First-principles data

| Crystal | Space group | Theory | Remark | Result |
|---|---|---|---|---|
| CaZnSn | P63/mmc, #194 | HSE06 + spin-orbit coupling | - | undoped conductivity over relaxation time (a, 300 K) 50 ×10¹⁸ per Ω m s; undoped conductivity over relaxation time (a, 600 K) 52 ×10¹⁸ per Ω m s; undoped conductivity over relaxation time (a, 900 K) 56 ×10¹⁸ per Ω m s; undoped conductivity over relaxation time (c, 300 K) 9.4 ×10¹⁸ per Ω m s; undoped conductivity over relaxation time (c, 600 K) 12 ×10¹⁸ per Ω m s; undoped conductivity over relaxation time (c, 900 K) 16 ×10¹⁸ per Ω m s |
| Ca3TeSe2 | P-3m1 | r2SCAN + spin-orbit coupling | - | undoped conductivity over relaxation time (900 K) 0.00025 ×10¹⁸ per Ω m s |
| AgCuIn2S4 | I-4, #82 | r2SCAN + spin-orbit coupling | The undoped crystal's own electrons and holes change the coefficient by 10 μV/K or more up to 10¹⁹ per cm³ at 600 K and up to 10¹⁹ at 900 K, and the second set's often at heavier doping and lower temperature too. Those values, of which some even have their sign reversed, hang on the gap, and on giving electrons and holes the same relaxation time. r2SCAN usually makes a gap too narrow. HSE06 gives these bands a gap of 1.26 eV | undoped conductivity over relaxation time (300 K) 0.00037 ×10¹⁸ per Ω m s; undoped conductivity over relaxation time (600 K) 0.077 ×10¹⁸ per Ω m s; undoped conductivity over relaxation time (900 K) 0.57 ×10¹⁸ per Ω m s |
| Zr2SeS3 | C2/m, #12 | r2SCAN + spin-orbit coupling | The undoped crystal's own electrons and holes change the coefficient by 10 μV/K or more up to 10¹⁹ per cm³ at 900 K, and the second set's often at heavier doping and lower temperature too. Those values hang on the gap, and on giving electrons and holes the same relaxation time. r2SCAN usually makes a gap too narrow. HSE06 gives these bands a gap of 1.26 eV | undoped conductivity over relaxation time (best conducting, 600 K) 0.0024 ×10¹⁸ per Ω m s; undoped conductivity over relaxation time (best conducting, 900 K) 0.080 ×10¹⁸ per Ω m s; undoped conductivity over relaxation time (second, 600 K) 0.0023 ×10¹⁸ per Ω m s; undoped conductivity over relaxation time (second, 900 K) 0.071 ×10¹⁸ per Ω m s; undoped conductivity over relaxation time (third, 600 K) 0.0013 ×10¹⁸ per Ω m s; undoped conductivity over relaxation time (third, 900 K) 0.042 ×10¹⁸ per Ω m s |
| YMgInS4 | Imma, #74 | HSE06 + spin-orbit coupling | - | undoped conductivity over relaxation time (900 K) 0.00017 ×10¹⁸ per Ω m s |
| low-temperature covellite (CuS) | - | HSE06 + spin-orbit coupling | - | undoped conductivity over relaxation time (300 K) 280 ×10¹⁸ per Ω m s; undoped conductivity over relaxation time (600 K) 270 ×10¹⁸ per Ω m s; undoped conductivity over relaxation time (900 K) 270 ×10¹⁸ per Ω m s |
| ErBi2O4Cl | P4/mmm, #123 | r2SCAN + spin-orbit coupling | - | undoped conductivity over relaxation time (900 K) 0.00015 ×10¹⁸ per Ω m s |
| grumiplucite (Bi2HgS4) | - | r2SCAN + spin-orbit coupling | The undoped crystal's own electrons and holes change the coefficient by 10 μV/K or more up to 10¹⁸ per cm³ at 900 K, and the second set's often at heavier doping and lower temperature too. Those values hang on the gap, and on giving electrons and holes the same relaxation time. r2SCAN usually makes a gap too narrow. HSE06 gives these bands a gap of 1.35 eV | undoped conductivity over relaxation time (600 K) 0.00022 ×10¹⁸ per Ω m s; undoped conductivity over relaxation time (900 K) 0.012 ×10¹⁸ per Ω m s |
| CaLaBiTe | R3m, #160 | r2SCAN + spin-orbit coupling | The undoped crystal's own electrons and holes change the coefficient by 10 μV/K or more up to 10¹⁹ per cm³ at 300 K, up to 10¹⁹ at 600 K and up to 10²⁰ at 900 K, and the second set's often at heavier doping and lower temperature too. Those values, of which some even have their sign reversed, hang on the gap, and on giving electrons and holes the same relaxation time. r2SCAN usually makes a gap too narrow. HSE06 gives these bands a gap of 0.14 eV | undoped conductivity over relaxation time (300 K) 0.17 ×10¹⁸ per Ω m s; undoped conductivity over relaxation time (600 K) 1.5 ×10¹⁸ per Ω m s; undoped conductivity over relaxation time (900 K) 3.9 ×10¹⁸ per Ω m s |
| BaAg2TiSe3S | P1 | r2SCAN + spin-orbit coupling | The undoped crystal's own electrons and holes change the coefficient by 10 μV/K or more up to 10¹⁸ per cm³ at 900 K, and the second set's often at heavier doping and lower temperature too. Those values hang on the gap, and on giving electrons and holes the same relaxation time. r2SCAN usually makes a gap too narrow. HSE06 gives these bands a gap of 1.33 eV | undoped conductivity over relaxation time (best conducting, 600 K) 0.0072 ×10¹⁸ per Ω m s; undoped conductivity over relaxation time (best conducting, 900 K) 0.13 ×10¹⁸ per Ω m s; undoped conductivity over relaxation time (second, 600 K) 0.0044 ×10¹⁸ per Ω m s; undoped conductivity over relaxation time (second, 900 K) 0.088 ×10¹⁸ per Ω m s; undoped conductivity over relaxation time (third, 600 K) 0.0034 ×10¹⁸ per Ω m s; undoped conductivity over relaxation time (third, 900 K) 0.071 ×10¹⁸ per Ω m s |
| TeSe2 | P21, #4 | r2SCAN + spin-orbit coupling | The undoped crystal's own electrons and holes change the coefficient by 10 μV/K or more up to 10¹⁸ per cm³ at 900 K, and the second set's often at heavier doping and lower temperature too. Those values hang on the gap, and on giving electrons and holes the same relaxation time. r2SCAN usually makes a gap too narrow. HSE06 gives these bands a gap of 1.25 eV | undoped conductivity over relaxation time (600 K) 0.0018 ×10¹⁸ per Ω m s; undoped conductivity over relaxation time (900 K) 0.059 ×10¹⁸ per Ω m s |
| SrAu2P4 | Fddd | HSE06 + spin-orbit coupling | - | undoped conductivity over relaxation time (300 K) 0.00078 ×10¹⁸ per Ω m s; undoped conductivity over relaxation time (600 K) 0.15 ×10¹⁸ per Ω m s; undoped conductivity over relaxation time (900 K) 1.1 ×10¹⁸ per Ω m s |